Simulation summary

| Crystal | System | Functional | Remark | Result |
|---|---|---|---|---|
| near-interface V_O, SiO$_{2}$ on Si-strained Si$_{0.75}$Ge$_{0.25}$(110) | interface 2, depth 2.6 Å into a-SiO$_{2}$, 2 silicon neighbors | HISS | one site in one model; one charge is only metastable; its rebonding leaves an atom further out short of a bond; the same calculation in HSE06 missed its lab check | (+2/0) charge transition level above the VBM of Si$_{0.75}$Ge$_{0.25}$ -0.52 eV |
| Si vacancy near the interface of pseudomorphic Si on Si$_{0.75}$Ge$_{0.25}$(001) | 7.4 Å on the Si side of interface 1, site bonded to 4 Si atoms | r²SCAN | one site in one model; the same calculation in HSE06 missed its lab check | (0/-1) charge transition level above the VBM of Si$_{0.75}$Ge$_{0.25}$ 0.34 eV |